First-principles data

| formula | space group | method | net moment [μB/atom] |
|---|---|---|---|
| K2H2TeO5 | P-1 | GGA-PBEsol | 0.00 |